First-principles data

Task: estimate the DFT (LDA) result for a 2D form of scandium selenide (ScSe2) (P-1, triclinic) (2 layers).
Answer: ionization potential 6.27 eV

Task: estimate the hybrid DFT (HSE06) result for an ordered PbS0.2Te0.8(110) slab (C2/m, monoclinic) (8.5 Å film).
Answer: ionization potential 4.91 eV